Crystal & Symmetry & Method & Remark & Calculated bandgap [eV] & experiment \\
\hline
tetragonal thulium pyrogermanate & - & HSE06 hybrid DFT & 4f levels left out & 5.80 & - \\
chalcopyrite zinc germanium phosphide & I-42d & HSE06 hybrid DFT & - & 1.89 & band gap = 2.2 eV (chalcopyrite, 298 K) \\
Ca2 Mg1 O6 Te1 & P-1 & HSE06 hybrid DFT & - & 4.88 & - \\
orthorhombic-I titanium dioxide & - & HSE06 hybrid DFT & - & 3.80 & band gap = 3.0 eV (brookite) \\
As2 Hf2 O9 & C2/m & HSE06 hybrid DFT & - & 6.28 & - \\
KH$_{11}$C$_{6}$O$_{2}$ & P-1 & HSE06+D3 & - & 6.54 & - \\
Al2 Ca1 O6 Th1 & Pmn2$_{1}$ & HSE06 hybrid DFT & - & 6.89 & - \\
O13 P4 Pb3 & P1 & G0W0 with spin-orbit coupling & - & 6.09 & - \\
Cr1 In1 Nb1 O7 & P-1 & DD-r2SCANH with spin-orbit coupling & - & 5.12 & - \\
N3 Zn1 Zr4 & P6$_{3}$/mmc & r2SCAN meta-GGA & - & 0.00 & - \\
Ge(SO4)(SeO3) & P-3 & HSE06 hybrid DFT & - & 4.86 & - \\
CaYScTiO6 & Pc & HSE06 hybrid DFT & - & 4.83 & - \\
tristrontium silicate & P4/ncc & DFT (PBEsol) & - & 3.91 & - \\
Hf5 I36 Mg6 Pt1 & P321 & HSEsol & - & 2.27 & - \\
Ge6 Po1 S23 Si6 & P1 & r2SCANh & - & 2.38 & - \\
Gd2 Mn2 O7 & P2$_{1}$ & r2SCAN meta-GGA & - & 1.27 & - \\